CsAgThTe3 (Cmcm) by r²SCAN → E_f -1.24 eV atom⁻¹
Rb4CaBiI3 (P4/nmm), neutral I vacancy by r2SCAN+rVV10 → change in net magnetic moment per vacancy 1 μB
HfGeTe (P4/nmm) by r²SCAN → E_f -0.73 eV atom⁻¹
Ti2HfCr3In2Tl4Se16 (C2) by r²SCAN → E_f -0.89 eV atom⁻¹
SnMgN2 (Pna21) by HSE → E_f -0.36 eV atom⁻¹
InSe (C2/m) by rev-vdW-DF2 → net magnetization 0.00 μB per atom
AgMg3PdP3O12 (C2/c), (110) facet, slab: large by r2SCAN+rVV10 → CO adsorption energy E_ads from the exchange-correlation functional used in this trial -1.12 eV
MnP-type RhAs, (011) facet by r2SCAN+rVV10 → surface energy σ 1.07 J/m^2
Pd6In2B (Fm-3m), (111) surface by r²SCAN → work function 4.83 eV
RaTe (Fm-3m), (100) surface, against: water by r2SCAN+rVV10 → semilocal ionisation potential IP = E_vac − EV 4.55 eV, EA (semi-local DFT) 2.39 eV
BeZnTe2 (P-4m2), (112) facet by the study of adsorption in HSE06+D4 (starting from r2SCAN+rVV10's structures) → E_ads of CO (HSE06+D4) -0.88 eV
Zr2RbN3 (P-3m1) by HSE → calculated lowest direct bandgap 3.16 eV
InNaS2 (R-3m) by r²SCAN → E_f -1.11 eV atom⁻¹
W6TiLiSi14N28 (R3) by r2SCAN+rVV10 → average volume per atom 10.6 Å³/atom
SnAl3ZnAs5 (C222), neutral vacant Zn site by r²SCAN → change in net magnetic moment per vacancy 0.00 μB
In3Nb3Ta12N7 (P-31m), (0001) facet by r²SCAN (remark: on (0001), next to In) → energy barrier for dissociating gaseous H2 on the surface (r²SCAN) 1.13 eV, transition-state (TS) energy for H2 splitting at the r2SCAN level 1.13 eV, energy of dissociatively adsorbed H2 with adjacent fragments, using the r²SCAN functional 0.45 eV
Y3IrO6 (R-3), (31-42) surface by r2SCAN+rVV10 → surface energy σ 1.65 J/m^2
In2CdAs2Te (P3m1) by r2SCAN+rVV10 → shear modulus of elasticity 22 GPa, E-modulus 58 GPa
K5SbTe (P63/mmc), (0001) facet by r2SCAN+rVV10 → semilocal ionisation potential IP = E_vac − EV 2.33 eV, EA (semi-local DFT) 1.40 eV
Nb4Ba2O6N (I4/mmm) by r²SCAN → E_f -2.50 eV atom⁻¹
BaTeSe (Cc) by r2SCAN+rVV10 → bulk elastic modulus 31 GPa
Li5Ge2BO8 (P1) by B3LYP → average volume per atom 9.7 Å³/atom
AlCuO2 (I-4m2) by HSE → E_f -2.07 eV atom⁻¹
TaFeO4 (P2/c) by r2SCAN+U → E_f -2.59 eV atom⁻¹
ThSc4GeN3 (Cmcm) by r²SCAN → E_f -1.66 eV atom⁻¹
NiN2O6 (I41/a) by r2SCAN+U → E_f -0.55 eV atom⁻¹; vs measured: NiN2O6 (phase not stated): formation enthalpy = -99.2 kcal/mol (298 K)
TaAlCa2O6 (P21/c), Cu in an interstitial position by the study of a defect (r2SCAN, against HSE06's band edges) → defect formation energy for a midgap Fermi level, minimized over the allowed atomic chemical potentials 4.07 eV, Cu_i formation energy (EF at midgap, elemental Cu reference) 4.07 eV
Al4CuFe3 (P4/mmm) by r²SCAN → bulk elastic modulus 128 GPa
AuMo2N (P-3m1) by r²SCAN → crystallographic density Dx 12.56 g/cm³, cohesive energy per atom 5.06 eV atom⁻¹, electronic DOS g(EF) 0.638 per eV per atom
HfBe4N4 (R3m) by r²SCAN → calculated band gap 1.98 eV
ZrRb2Te3O12 (R-3m) by r²SCAN → average volume per atom 15.2 Å³/atom
SrCaS2 (R-3m) by r2SCAN+rVV10, without spin-orbit coupling, over all directions → electron band mass 0.42 m_e